Calculated properties

## rutile stannic oxide (P4_2/mnm), under biaxial strain of -2.4% in the (001) plane, other dimensions fixed
LDA results
CBM effective mass: 0.20 mₑ
experiment: unstrained SnO2 (P42/mnm): electron mass = 0.3 m_e (density-of-states)

## Sc2GaN3 (I4/mmm)
mBJ results
CBM effective mass: 0.39 mₑ